First-principles data

formula; space group; system; method; result
orthorhombic tridymite (SiO₂); C222₁; +1.2% biaxial strain in the (001) plane; PBE; "elastic strain energy 0.496 meV/atom; mean in-plane stress σ∥ (positive = tensile) 0.773 GPa"
LaRu₃Si₂; P6/mmm; -2.4% biaxial strain in the (0001) plane; MACE-MPA-0 (machine-learned potential); "elastic strain energy 8.895 meV/atom; mean in-plane stress σ∥ (positive = tensile) -3.431 GPa"
Zr2MnCoSe2; R3m; -3% biaxial strain in the (0001) plane, other dimensions held; MACE-MPA-0 (machine-learned potential); "elastic strain energy 38.29 meV/atom; mean in-plane stress σ∥ (positive = tensile) -13.09 GPa"
Li₁₆Nb₂N₈O; R3̄; -0.75% biaxial strain in the (11-20) plane; PET-OMat-S (machine-learned potential); "elastic strain energy 0.576 meV/atom; mean in-plane stress σ∥ (positive = tensile) -1.296 GPa"
In₂GaAl₂P₅; Cm; -1% biaxial strain in the (010) plane; WC; "elastic strain energy 2.138 meV/atom; mean in-plane stress σ∥ (positive = tensile) -1.533 GPa"
MgSnO₃; R3c; -3% uniaxial strain along [0001]; PBEsol; "elastic strain energy 6.970 meV/atom; uniaxial stress (tension positive) -6.318 GPa"
MgZnSn₂O₆; R3; +1% biaxial strain in the (0001) plane; PBE; "elastic strain energy 2.274 meV/atom; mean in-plane stress σ∥ (positive = tensile) 3.295 GPa"
Sc₂InN₃; I4/mmm; -1.5% biaxial strain in the (001) plane, other dimensions held; PET-MAD-S 1.6 (machine-learned potential); "elastic strain energy 7.933 meV/atom; mean in-plane stress σ∥ (positive = tensile) -7.542 GPa"
Cd4SnSiO8; I-4; +1.5% uniaxial strain along [001], other dimensions held; PBEsol; "elastic strain energy -0.083 meV/atom; uniaxial stress (tension positive) 1.316 GPa"
SrCaTa2O6; I-42m; +3% biaxial strain in the (110) plane; MACE-MPA-0 (machine-learned potential); "elastic strain energy 26.21 meV/atom; mean in-plane stress σ∥ (positive = tensile) 10.14 GPa"
VOF₃; Pnc2; +1.5% biaxial strain in the (100) plane, other dimensions held; PBE+D3(BJ); "elastic strain energy -0.474 meV/atom; mean in-plane stress σ∥ (positive = tensile) 0.309 GPa"
NiZnAl₂; P2₁/m; +1% biaxial strain in the (010) plane; PET-OMat-S (machine-learned potential); "elastic strain energy 1.503 meV/atom; mean in-plane stress σ∥ (positive = tensile) 1.766 GPa"
WMoS4; -; sheet, +0.75% biaxial strain in its plane; PET-OMAD-S (machine-learned potential); "elastic strain energy 1.724 meV/atom; avg. in-plane σ2D (tension > 0) 1.281 N/m"
Zr3TiO8; I-42m; -0.75% biaxial strain in the (001) plane; rigid-ion Morse (force field); "elastic strain energy 2.495 meV/atom; mean in-plane stress σ∥ (positive = tensile) -4.819 GPa"
Cr₃C₂N; P6̄2m; -0.8% biaxial strain in the (0001) plane; PET-MAD-S 1.6 (machine-learned potential); "elastic strain energy 1.698 meV/atom; mean in-plane stress σ∥ (positive = tensile) -4.234 GPa"
Pb₃HfZr₂O₉; P3m1; +1.5% biaxial strain in the (0001) plane; LAK; "elastic strain energy 5.479 meV/atom; mean in-plane stress σ∥ (positive = tensile) 4.135 GPa"
Hf₂SnSiO₈; I4̄m2; -1.2% uniaxial strain along [110]; PET-OMAD-S (machine-learned potential); "elastic strain energy 0.650 meV/atom; uniaxial stress (tension positive) -1.460 GPa"
ScAlO₃; R3c; +2.4% uniaxial strain along [11-20]; MACE-MPA-0 (machine-learned potential); "elastic strain energy 5.064 meV/atom; uniaxial stress (tension positive) 6.800 GPa"
ceria (CeO2); Fm-3m; +2% uniaxial strain along [110], other dimensions held; PBE; "elastic strain energy 3.981 meV/atom; uniaxial stress (tension positive) 4.822 GPa"
W₄SeS₇; R3m; +1% biaxial strain in the (0001) plane, other dimensions held; GFN1-xTB (tight binding); "elastic strain energy 2.502 meV/atom; mean in-plane stress σ∥ (positive = tensile) 2.305 GPa"
TiO₂; P3₂21; +0.75% biaxial strain in the (0001) plane; GFN1-xTB (tight binding); "elastic strain energy 0.349 meV/atom; mean in-plane stress σ∥ (positive = tensile) 0.439 GPa"
CdZn₂S₃; Imm2; +1% biaxial strain in the (100) plane; PET-OMat-S+D3(BJ) (machine-learned potential); "elastic strain energy 1.594 meV/atom; mean in-plane stress σ∥ (positive = tensile) 1.218 GPa"
pyrochlore Ca₂Nb₂O₇; -; +0.5% biaxial strain in the (110) plane; PBEsol; "elastic strain energy 0.579 meV/atom; mean in-plane stress σ∥ (positive = tensile) 1.558 GPa"
Cu₂ZnO₄; I4₁/amd; +2% biaxial strain in the (110) plane; CHGNet 0.3.0 (machine-learned potential); "elastic strain energy 0.586 meV/atom; mean in-plane stress σ∥ (positive = tensile) 0.303 GPa"